DFT results

monoclinic vanadium diphosphide (VP2) (#12) | r²SCAN | ρ: 4.59 g/cm3 | decomposition energy (negative if stable): -4 meV/atom | atomisation energy per atom: 4.47 eV atom⁻¹ | density of states at the Fermi energy: 0.11 per eV per atom; vs measured: density 4.557 g/cm³ (X-ray)